DFT results

Within r2SCAN+U, MoI<sub>2</sub>Cl (Cmcm, no. 63) is found to have an enthalpy of formation of -0.7 eV per atom.
Within r²SCAN, GdNi<sub>3</sub>Al<sub>2</sub> (P6/mmm, no. 191) is found to have an enthalpy of formation of -0.6 eV per atom.
Ag<sub>2</sub>O<sub>3</sub> (Fdd2, no. 43) was studied in GGA-PBE, where its enthalpy of formation equals 0.0 eV per atom. Experiment gives Ag2O3 (Fdd2) a formation enthalpy of 33.9 kJ/mol (298 K).
Gd<sub>2</sub>AlGe<sub>2</sub> (P4/mbm, no. 127) was studied in r²SCAN, where its enthalpy of formation equals -0.8 eV per atom.